When orthorhombic Zn$_8$Ag$_3$Y$_3$ (Immm) is calculated with DFT-r2SCAN, the ε$_2$ at 3 eV excluding the intraband (Drude) term is 6.8 and the ε$_2$ at 5 eV excluding the intraband (Drude) term is 7.0. We ran r2SCAN+rVV10 on rock salt erbium monoantimonide and found that its ε$_2$ at 0.5 eV excluding the intraband (Drude) term is 4.2, its ε$_2$ at 0.75 eV excluding the intraband (Drude) term is 0.82, its ε$_2$ at 1 eV excluding the intraband (Drude) term is 7.3, its ε$_2$ at 1.25 eV excluding the intraband (Drude) term is 16, its ε$_2$ at 1.5 eV excluding the intraband (Drude) term is 14 and its ε$_2$ at 2 eV excluding the intraband (Drude) term is 12. When orthorhombic Zn$_6$Au$_5$Pd (Cmmm) is calculated with DFT-r2SCAN, the ε$_2$ at 3 eV excluding the intraband (Drude) term is 9.6 and the ε$_2$ at 5 eV excluding the intraband (Drude) term is 4.5. When tetragonal InTiHf$_2$ (I4/mmm) is calculated with DFT-r2SCAN, the ε$_2$ at 0.5 eV excluding the intraband (Drude) term is 70, the ε$_2$ at 0.75 eV excluding the intraband (Drude) term is 42, the ε$_2$ at 1 eV excluding the intraband (Drude) term is 35, the ε$_2$ at 1.25 eV excluding the intraband (Drude) term is 29, the ε$_2$ at 1.5 eV excluding the intraband (Drude) term is 27 and the ε$_2$ at 2 eV excluding the intraband (Drude) term is 23. We ran DFT-r2SCAN on orthorhombic Al$_5$Ru$_6$As (Immm) and found that its ε$_2$ at 3 eV excluding the intraband (Drude) term is 15 and its ε$_2$ at 5 eV excluding the intraband (Drude) term is 5.9. When Nb2N (Pnnm) is calculated with DFT-r2SCAN, the ε$_2$ at 0.5 eV excluding the intraband (Drude) term is 41, the ε$_2$ at 0.75 eV excluding the intraband (Drude) term is 34, the ε$_2$ at 1 eV excluding the intraband (Drude) term is 26, the ε$_2$ at 1.25 eV excluding the intraband (Drude) term is 28, the ε$_2$ at 1.5 eV excluding the intraband (Drude) term is 26 and the ε$_2$ at 2 eV excluding the intraband (Drude) term is 20. We ran DFT-r2SCAN on tetragonal Ga$_4$PtRh$_3$Y$_2$ (P$\bar{4}$m2) and found that its ε$_2$ at 0.5 eV excluding the intraband (Drude) term is 84, its ε$_2$ at 0.75 eV excluding the intraband (Drude) term is 51, its ε$_2$ at 1 eV excluding the intraband (Drude) term is 38, its ε$_2$ at 1.25 eV excluding the intraband (Drude) term is 28, its ε$_2$ at 1.5 eV excluding the intraband (Drude) term is 21 and its ε$_2$ at 2 eV excluding the intraband (Drude) term is 13. When Ni7P3 (R-3) is calculated with DFT-r2SCAN, the ε$_2$ at 3 eV excluding the intraband (Drude) term is 12 and the ε$_2$ at 5 eV excluding the intraband (Drude) term is 8.2.